Simulation summary

Q: What does LAK with a full core hole on r2SCAN geometries give for an O atom (of a hydroxyl; neighbours Ga at 1.81 Å (which has 4 O), Zn at 1.98 Å (4 O); H at 0.966 Å; 0.97 Å from the defect) at interstitial H (charge +1; as a hydroxyl; nearest metals Ga at 2.4 Å, Zn at 2.6 Å, Ga at 3.2 Å, In at 3.2 Å and Ga at 3.4 Å) in low-density non-crystalline InGaZnO4 (mass density 4.75 g/cm³) (1 eV broadening, energy scale calibrated to ZnO's measured peak) (remark: such values missed their lab check; a learned potential made the glass; includes a lasting rearrangement of the glass)?
A: The oxygen K-edge XAS onset (0.25 Mb cross-section threshold) is 533.80 eV, the intensity-weighted mean energy of the O K-edge absorption (528–548 eV) is 539.34 eV, the position of the 1st of 3 absorption peaks at the O K edge is 536.2 eV, the O K-edge NEXAFS peak energy (2nd peak out of 3) is 537.8 eV and the O K-edge absorption peak energy (3rd of 3 peaks) is 541.6 eV.